crystal  space group  case  method  molecular N2 adsorption energy (DFT, r2SCAN) [eV]
Sc3SbTe2  Immm  (010) surface  r2SCAN meta-GGA  -0.47
Y-Ir-Cd compound YIrCd2  Cmcm  (010) face  r2SCAN meta-GGA  -0.36